Calculated properties

crystal, symmetry, functional, atomic volume [A^3/atom]
Li6Nb5WOF35, "P1, no. 1", optB86b-vdW, 12.3